Calculated properties

Ta2NbW3Mo6 [Immm] / PET-OMat-S (machine-learned potential) / E_form: -0.1 eV/atom
Rb₃NbSeSTe₂ [Cm] / DFT-r2SCAN / transverse wave speed cT in a polycrystalline solid: 1.202 km/s / Debye temperature from elastic wave velocities: 117.4 K